Calculated properties

- VTa4NbC6 (space group P3m1): r²SCAN+SOC DOS within ~0.4 eV of EF 0.346 states/eV per atom
- trigonal Mg3Cu8In intermetallic (space group P3m1), Sn_Mg center (next to 12 Cu, 1 In and 3 Mg), on 1 of 9 sublattice sites: DFT-HSE06 DOS within ~0.4 eV of EF 0.253 states/eV per atom
- orthorhombic Nb3WMo2 intermetallic (space group Cmmm), neutral Va_Nb center (next to 4 Nb and 4 W), periodic cell with 24 atoms: DFT-PBEsol DOS within ~0.4 eV of EF 0.764 states/eV per atom
- palladium tin telluride (Pd5SnTe2), neutral Va_Pd center (10-fold site) in a sheet, periodic cell with 32 atoms: DFT-HSE06 DOS within ~0.4 eV of EF 0.352 states/eV per atom